When La2Ru2Ir2As3P (space group C2) is calculated with DFT (PBEsol) (remark: doubtful: the cell and its end members may not have kept one structure), the energy of mixing ΔE$_{mix}$ (reference states: LaRuIrAs$_{2}$ and LaRuIrP$_{2}$, both in space group I-4m2) is -2.231 meV atom⁻¹.